First-principles data

According to harmonic transition-state theory on rev-vdW-DF2, the Ru(C2H5)(CO)* fragmentation step giving Ru(CO)* + C2H5* on an Ru(10-15) slab (remark: this method missed its lab check on barriers) has a lg(k_fwd/s⁻¹) at 200 °C of 8.9, a lg(k_fwd/s⁻¹) at 300 °C of 9.5, a lg(k_fwd/s⁻¹) at 400 °C of 10.0 and a log10 of the reverse rate constant in s⁻¹ at 300 °C, per site at unit coverages of 8.2. According to harmonic transition-state theory on r2SCAN+rVV10//rev-vdW-DF2, the reaction MoF* → Mo* + F* on Mo/Si-terminated tetragonal MoSi2(110) (remark: the same calculation in rev-vdW-DF2 missed its lab check on barriers) has a lg(k_fwd/s⁻¹) at 200 °C of 0.9, a lg(k_fwd/s⁻¹) at 300 °C of 2.9, a lg(k_fwd/s⁻¹) at 400 °C of 4.3 and a log10 of the reverse rate constant in s⁻¹ at 300 °C, per site at unit coverages of 10.8. According to harmonic transition-state theory on rev-vdW-DF2, the CCHCHCHCCHCHC* fragmentation step giving CHCHCHC* + CCHCHC* on an Rh(111) slab (remark: this method missed its lab check on barriers) has a lg(k_fwd/s⁻¹) at 200 °C of -0.4, a lg(k_fwd/s⁻¹) at 300 °C of 2.1, a lg(k_fwd/s⁻¹) at 400 °C of 3.9 and a log10 of the reverse rate constant in s⁻¹ at 300 °C, per site at unit coverages of 3.1. At the harmonic transition-state theory on RPBE//rev-vdW-DF2 level, the elementary step CH2NH2* → CH2* + NH2* on RhAl(110) with mixed Al/Rh termination shows a lg(k_fwd/s⁻¹) at 200 °C of 1.5, a lg(k_fwd/s⁻¹) at 300 °C of 3.6, a lg(k_fwd/s⁻¹) at 400 °C of 5.1 and a log10 of the reverse rate constant in s⁻¹ at 300 °C, per site at unit coverages of 5.0. At the harmonic transition-state theory on rev-vdW-DF2 level, the surface reaction cyclo[CCH(O)CH2CH2CCHCH2CH](a) → CCHCH2CHCCH2CH2CHO(a) on the Ir(111) facet (remark: this method missed its lab check on barriers) shows a lg(k_fwd/s⁻¹) at 200 °C of 4.5, a lg(k_fwd/s⁻¹) at 300 °C of 6.2, a lg(k_fwd/s⁻¹) at 400 °C of 7.3 and a log10(k_−1/s⁻¹), reverse step, T = 300 °C of 4.9. At the harmonic transition-state theory on r2SCAN+rVV10//rev-vdW-DF2 level, the reaction SiCl2OC(CH3)(CHC(CH3)(O))* → SiClOC(CH3)(CHC(CH3)(O))* + Cl* on Ru/Si-terminated CsCl-type RuSi(110) (remark: the same calculation in rev-vdW-DF2 missed its lab check on barriers; the saddle has no imaginary mode on a rigid slab) shows a lg(k_fwd/s⁻¹) at 200 °C of 5.3, a lg(k_fwd/s⁻¹) at 300 °C of 6.6, a lg(k_fwd/s⁻¹) at 400 °C of 7.6 and a log10 of the reverse rate constant in s⁻¹ at 300 °C, per site at unit coverages of 12.4. At the harmonic transition-state theory on rev-vdW-DF2 level, the reaction CH3CH2CHC* → CH3CHCHC* + H* on Si-terminated ZrSi2(021) (axes c < a < b) (remark: this method missed its lab check on barriers) shows a lg(k_fwd/s⁻¹) at 200 °C of 4.6, a lg(k_fwd/s⁻¹) at 300 °C of 6.0, a lg(k_fwd/s⁻¹) at 400 °C of 7.0 and a log10 of the reverse rate constant in s⁻¹ at 300 °C, per site at unit coverages of 2.3. At the harmonic transition-state theory on rev-vdW-DF2 level, the reaction Al(EtCp)(CH3)2* → Al(EtCp)(CH3)* + CH3* on Al/Ni-terminated NiAl(110) (remark: this method missed its lab check on barriers) shows a lg(k_fwd/s⁻¹) at 200 °C of 10.9, a lg(k_fwd/s⁻¹) at 300 °C of 11.3, a lg(k_fwd/s⁻¹) at 400 °C of 11.6, a log10 of the reverse rate constant in s⁻¹ at 300 °C, per site at unit coverages of 10.4 and a base-10 logarithm of the reactive sticking coefficient at 300 °C of 0.0. At the harmonic transition-state theory on r2SCAN+rVV10//rev-vdW-DF2 level, the elementary step RuF5* + AlH3* → AlH3F* + RuF4* on Al-terminated RuAl(100) (remark: the same calculation in rev-vdW-DF2 missed its lab check on barriers) shows a log₁₀(k1/s⁻¹), forward step, per site with θ = 1 for each adsorbed reactant, T = 200 °C of 3.6, a log₁₀(k1/s⁻¹), forward step, per site with θ = 1 for each adsorbed reactant, T = 300 °C of 5.3, a log₁₀(k1/s⁻¹), forward step, per site with θ = 1 for each adsorbed reactant, T = 400 °C of 6.6 and a log10 of the reverse rate constant in s⁻¹ at 300 °C, per site at unit coverages of -16.0. At the harmonic transition-state theory on rev-vdW-DF2 level, the elementary step Al(CH3)3F* + TaF4* → Al(CH3)2F* + Ta(CH3)F4* on Al-terminated Al3Ta(110) (remark: this method missed its lab check on barriers; the saddle is only one stage's, and another may be higher; DFT didn't follow the whole path) shows a log₁₀(k1/s⁻¹), forward step, per site with θ = 1 for each adsorbed reactant, T = 200 °C of 6.3, a log₁₀(k1/s⁻¹), forward step, per site with θ = 1 for each adsorbed reactant, T = 300 °C of 7.2, a log₁₀(k1/s⁻¹), forward step, per site with θ = 1 for each adsorbed reactant, T = 400 °C of 7.9 and a log10 of the reverse rate constant in s⁻¹ at 300 °C, per site at unit coverages of 6.5. According to harmonic transition-state theory on optB88-vdW//rev-vdW-DF2, the reaction TiHNF* → TiNF* + H* on N/Ti-terminated TiN(100) (remark: the same calculation in rev-vdW-DF2 missed its lab check on barriers) has a lg(k_fwd/s⁻¹) at 200 °C of -4.6, a lg(k_fwd/s⁻¹) at 300 °C of -1.5, a lg(k_fwd/s⁻¹) at 400 °C of 0.7 and a log10 of the reverse rate constant in s⁻¹ at 300 °C, per site at unit coverages of 7.9. At the harmonic transition-state theory on rev-vdW-DF2 level, the reaction Ni(EtCp)* → Ni(cyclo[C(CHCH3)CHCHCHCH])* + H* on Si-terminated NiSi2(111) (remark: this method missed its lab check on barriers) shows a lg(k_fwd/s⁻¹) at 200 °C of 5.0, a lg(k_fwd/s⁻¹) at 300 °C of 6.5 and a lg(k_fwd/s⁻¹) at 400 °C of 7.6. At the harmonic transition-state theory on optB88-vdW//rev-vdW-DF2 level, *CH3CH2CH → *CH3CH2C + *H over Pt(111) (remark: the same calculation in rev-vdW-DF2 missed its lab check on barriers; the saddle has no imaginary mode on a rigid slab; the saddle is mainly another motion than the bond's breaking) shows a lg(k_fwd/s⁻¹) at 200 °C of 10.3, a lg(k_fwd/s⁻¹) at 300 °C of 10.7, a lg(k_fwd/s⁻¹) at 400 °C of 11.0 and a log10 of the reverse rate constant in s⁻¹ at 300 °C, per site at unit coverages of 3.4. According to harmonic transition-state theory on r2SCAN+rVV10//rev-vdW-DF2, scission of surface-bound H2 to 2 surface-bound H atoms on the Si/Ti termination of Ti5Si3(0001) (remark: the same calculation in rev-vdW-DF2 missed its lab check on barriers; run without spin, with rev-vdW-DF2's change with spin added; the program warned about an electronic state; the saddle is mainly another motion than the bond's breaking) has a lg(k_fwd/s⁻¹) at 200 °C of 11.6, a lg(k_fwd/s⁻¹) at 300 °C of 11.8, a lg(k_fwd/s⁻¹) at 400 °C of 11.9, a log10 of the reverse rate constant in s⁻¹ at 300 °C, per site at unit coverages of -9.2 and a base-10 logarithm of the reactive sticking coefficient at 300 °C of -0.1. At the harmonic transition-state theory on optB88-vdW//rev-vdW-DF2 level, dissociation of adsorbed SiH2F into SiH2* and F* on Si-terminated C54 TiSi2(111) (remark: the same calculation in rev-vdW-DF2 missed its lab check on barriers) shows a lg(k_fwd/s⁻¹) at 200 °C of 9.7, a lg(k_fwd/s⁻¹) at 300 °C of 10.3, a lg(k_fwd/s⁻¹) at 400 °C of 10.7 and a log10 of the reverse rate constant in s⁻¹ at 300 °C, per site at unit coverages of 10.3. According to harmonic transition-state theory on r2SCAN+rVV10//rev-vdW-DF2, the reaction C2H2* + O* → CHC* + OH* on Cu(111) (remark: the same calculation in rev-vdW-DF2 missed its lab check on barriers) has a log₁₀(k1/s⁻¹), forward step, per site with θ = 1 for each adsorbed reactant, T = 200 °C of 1.7, a log₁₀(k1/s⁻¹), forward step, per site with θ = 1 for each adsorbed reactant, T = 300 °C of 3.8, a log₁₀(k1/s⁻¹), forward step, per site with θ = 1 for each adsorbed reactant, T = 400 °C of 5.3 and a log10 of the reverse rate constant in s⁻¹ at 300 °C, per site at unit coverages of 3.0. According to harmonic transition-state theory on RPBE//rev-vdW-DF2, the dissociation of adsorbed MoNCl4 into adsorbed MoCl4 and N on Mo/N-terminated β-Mo2N(001) (remark: the program warned about an electronic state; a much lower path may exist) has a lg(k_fwd/s⁻¹) at 200 °C of -8.0, a lg(k_fwd/s⁻¹) at 300 °C of -4.4, a lg(k_fwd/s⁻¹) at 400 °C of -1.9 and a log10 of the reverse rate constant in s⁻¹ at 300 °C, per site at unit coverages of -9.0. According to harmonic transition-state theory on RPBE//rev-vdW-DF2, the reaction Cu(dmap)2* → Cu(CH3N(CH3)CH2CH(CH2)O)(dmap)* + H* on Al-terminated θ-CuAl2(001) precovered with 15.9 Al per nm² (1.83 nm² cell, dmap: 1-dimethylamino-2-propoxide) (remark: an adsorbed state may be short-lived; the surface itself rearranges; only an estimate, as no saddle converged; may be too fast, as any rise to the separated fragments isn't counted) has a lg(k_fwd/s⁻¹) at 200 °C of -14.5, a lg(k_fwd/s⁻¹) at 300 °C of -10.1 and a lg(k_fwd/s⁻¹) at 400 °C of -6.9. At the harmonic transition-state theory on optB88-vdW//rev-vdW-DF2 level, the SiH3SiH2* fragmentation step giving SiH3* + SiH2* on an Mo(321) slab (remark: the same calculation in rev-vdW-DF2 missed its lab check on barriers; an adsorbate has partly split; the barrier may be far too high, as the path may not begin at the reactant's lowest pose) shows a lg(k_fwd/s⁻¹) at 200 °C of 6.2, a lg(k_fwd/s⁻¹) at 300 °C of 7.3 and a lg(k_fwd/s⁻¹) at 400 °C of 8.1. According to harmonic transition-state theory on r2SCAN+rVV10//rev-vdW-DF2, C2H2_ad → 2 CH_ad on W(110) (remark: the same calculation in rev-vdW-DF2 missed its lab check on barriers) has a lg(k_fwd/s⁻¹) at 200 °C of 2.2, a lg(k_fwd/s⁻¹) at 300 °C of 4.2, a lg(k_fwd/s⁻¹) at 400 °C of 5.5, a log10 of the reverse rate constant in s⁻¹ at 300 °C, per site at unit coverages of 0.0 and a base-10 logarithm of the reactive sticking coefficient at 300 °C of 0.0. According to harmonic transition-state theory on rev-vdW-DF2, the elementary step Ni(CH2CHCH2)2* → Ni(CH2CHCH2)* + CH2CHCH2* on NiSi(111) with mixed Ni/Si termination (remark: this method missed its lab check on barriers) has a lg(k_fwd/s⁻¹) at 200 °C of 6.6, a lg(k_fwd/s⁻¹) at 300 °C of 7.6, a lg(k_fwd/s⁻¹) at 400 °C of 8.4, a log10 of the reverse rate constant in s⁻¹ at 300 °C, per site at unit coverages of -6.1 and a base-10 logarithm of the reactive sticking coefficient at 300 °C of 0.0. According to harmonic transition-state theory on r2SCAN+rVV10//rev-vdW-DF2, Mo(PF3)4* → Mo(PF3)3* + PF3* on Si-terminated Mo3Si(110) (remark: the same calculation in rev-vdW-DF2 missed its lab check on barriers) has a lg(k_fwd/s⁻¹) at 200 °C of 2.8, a lg(k_fwd/s⁻¹) at 300 °C of 4.8, a lg(k_fwd/s⁻¹) at 400 °C of 6.3 and a log10 of the reverse rate constant in s⁻¹ at 300 °C, per site at unit coverages of -6.8. According to harmonic transition-state theory on rev-vdW-DF2, Al(N(CH3)3)* → Al* + N(CH3)3* on Al-terminated Al3Ti(110) (remark: this method missed its lab check on barriers) has a lg(k_fwd/s⁻¹) at 200 °C of 8.4, a lg(k_fwd/s⁻¹) at 300 °C of 9.3, a lg(k_fwd/s⁻¹) at 400 °C of 9.9 and a log10 of the reverse rate constant in s⁻¹ at 300 °C, per site at unit coverages of 7.8. According to harmonic transition-state theory on r2SCAN+rVV10//rev-vdW-DF2, the reaction CH2* → CH* + H* on Si-terminated NbSi2(10-12) (remark: the same calculation in rev-vdW-DF2 missed its lab check on barriers) has a lg(k_fwd/s⁻¹) at 200 °C of 7.4, a lg(k_fwd/s⁻¹) at 300 °C of 8.4, a lg(k_fwd/s⁻¹) at 400 °C of 9.1 and a log10 of the reverse rate constant in s⁻¹ at 300 °C, per site at unit coverages of 6.1.